Crystal & System & Theory & Remark & Result \\
\hline
porous OSG low-k dielectric (SiCOH) with Si:CH3 = 3:2 (represented by Si$_{27}$C$_{18}$O$_{45}$H$_{54}$) & reaction Si-O + HBr → Si-Br + H-O of one molecule with one Si-O bond, one 1.63 Å bond chosen for a low-energy final state, first coordination shell 3 O + 1 C around the attacked Si and 2 Si around the leaving O, whose bond angle is 151° & r2SCAN+rVV10 & not checked against measurements; the glass is a bond-switching model & encounter complex energy relative to the infinitely separated molecule and glass -0.36 eV \\
BBr⁻ formation by electron attachment to gas-phase BFBr with loss of a neutral fluorine atom & - & B2GP-PLYP-D3(BJ)//ωB97X-D3(BJ) & not checked against measurements & 0 K thermochemical threshold energy 5.36 eV \\
the reaction H2* → 2 H* on Rh(111) precovered with 1.3 acac per nm² & 1.57 nm² cell, acac: acetylacetonate & optB88-vdW//rev-vdW-DF2 & the same calculation in rev-vdW-DF2 missed its lab check on clean surfaces' barriers; it may split as it lands & activation energy (E$_{a}$) relative to the adsorbed reactant state 0.04 eV \\
amorphous InGaZnO4 of low density (4.75 g/cm³) & O atom (bonded to 1 In and 2 Ga; 3.35 Å from the defect) at an O vacancy (charge 0; the missing O was bonded to 2 In, 1 Ga and 1 Zn; nearest metals Zn at 1.8 Å, Ga at 1.9 Å, In at 2.6 Å, In at 2.6 Å and Ga at 3.3 Å) & HSE06 on r2SCAN geometries & such values missed their lab check; a learned potential made the glass & ¹⁷O QCC (C_Q) 3.31 MHz \\